compound	symmetry	case	theory	result
Mg$_{12}$Pt$_{11}$Zn$_4$	No. 166	non-spin-polarized	r²SCAN	density 10.17 g/cm³; cohesive energy 3.96 eV/atom; states at Fermi level 0.289 per eV per atom
ZrTeO$_5$	No. 15	-	r²SCAN	density 5.62 g/cm³; energy above competing phases -33 meV/atom; cohesive energy 5.33 eV/atom
LiMgAl	No. 70	-	r²SCAN	density 1.56 g/cm³; cohesive energy 2.31 eV/atom; states at Fermi level 0.271 per eV per atom
Dy3YSe6	R-3	-	r²SCAN	density 5.99 g/cm³; energy above competing phases 51 meV/atom
HgAsO$_3$I	No. 2	-	r2SCAN+rVV10	density 6.22 g/cm³; cohesive energy 3.23 eV/atom
La3Th2Si3C	P63/mcm	-	r²SCAN	density 6.94 g/cm³; cohesive energy 5.56 eV/atom; states at Fermi level 0.441 per eV per atom
Ti35N36	P2/m	-	r²SCAN	density 5.33 g/cm³; energy above competing phases 2 meV/atom; cohesive energy 6.66 eV/atom; states at Fermi level 0.39 per eV per atom
NbSi	No. 62	-	r²SCAN	density 6.54 g/cm³; energy above competing phases 59 meV/atom; cohesive energy 6.13 eV/atom; states at Fermi level 0.54 per eV per atom